r2SCAN+D3(BJ) predicts that a substitutional Zn impurity at the Au site in AuBiK₂ (Cmcm, orthorhombic) (x_Zn = 12.5%) has a calculated largest gap near EF of 0.866 eV and a calculated occupied-unoccupied gap of 0.000 eV. HSE06 predicts that Cl substituting for C (site 1 of 2) in 4H-SiC (P63mc) (1 in 16) has a calculated largest gap near EF of 1.847 eV and a calculated occupied-unoccupied gap of 0.000 eV. Experiment gives undoped SiC (4H, P63mc) a band gap of 3.1 eV (298 K). HSE06 predicts that a substitutional Tl impurity at the Cd site in chalcopyrite As₂CdSi (1/8 substitution) has a calculated largest gap near EF of 0.690 eV and a calculated occupied-unoccupied gap of 0.000 eV. Experiment gives undoped As2CdSi (chalcopyrite, I-42d) a band gap of 1.55 eV. HSE06 predicts that In substituting for Cd (site 1 of 2) in Cd3HgS2Te2 (Amm2) (1 in 12) (remark: doubtful: the k-mesh, or the interpolation on it, may be too coarse) has a calculated largest gap near EF of 0.639 eV.